- matlockite-type PbBrF: DD-r2SCANH with spin-orbit coupling calculated bandgap 3.84 eV